Calculated properties

## orthorhombic InGa5Sb3As3 (Pmm2)
DFT-PBEsol results
bulk modulus: 56 GPa

## orthorhombic C2H3P (Cmc2_1), lattice parameters set to C2H3As values
HSE06+D3 results
mean distance to the nearest neighbour: 1.227 Å
mean distance from the P site to its first shell of neighbours: 1.538 Å

## Sr2YO3 (P-3m1), P-3m1 order with 17% unlike pairs
DFT-PBEsol results
energy of formation: -2.84 eV/atom

## orthorhombic ordered Nb3Al0.5Ga0.5C (Amm2), (010) plane strained biaxially by +3%
DFT-r2SCAN results
longest distance from Nb to its first shell of neighbours: 2.238 Å
strain normal to the (010) plane: -3.041 %

## FePd6Ni2 (Fmmm), +2.4% biaxial strain in the (001) plane
DFT-PBEsol results
density of states within about 0.2 eV of the Fermi level: 0.934 states/eV per atom
spin polarisation near the Fermi level: -53.46 %
largest spin moment on one atom: 3.167 μB
energy relative to the unstrained cell: 10.29 meV/atom
mean in-plane stress, positive in tension: 4.855 GPa

## cubic Cs2InBiI6 (Fm-3m), (111) plane strained biaxially by -1.5%
GW (G0W0 from r²SCAN) results
computed smallest direct gap: 1.052 eV

## PdAgCuS4 (Imma), at 6 GPa
DFT-r2SCAN results
lattice constant a: 6.539 Å
lattice constant b: 6.947 Å
lattice constant c: 10.79 Å
density: 5.506 g/cm³
mean distance to the nearest neighbour: 2.317 Å
shortest distance from Ag to its first shell of neighbours: 2.378 Å

## monoclinic AgBr4 (C2/m)
rev-vdW-DF2 results
remark: doubtful
density of states within about 0.2 eV of the Fermi level: 0.532 states/eV per atom

## trigonal LiAcFeH6 (P3m1), uniaxial strain ∥ [0001]: -1.5%
r²SCAN+SOC results
computed band gap: 1.07 eV

## monoclinic AgZn2InSe4 (Pm)
DFT-PBEsol results
remark: without LO-TO splitting
top optical phonon: 230 cm-1

## rhombohedral Sr2CuO2I (R-3m), (0001) plane strained biaxially by -1.6%
WC results
volume: 22.9 Å³/atom

## hexagonal BaMgAu (P-62m)
DFT-PBEsol results
energy of formation: -0.53 eV/atom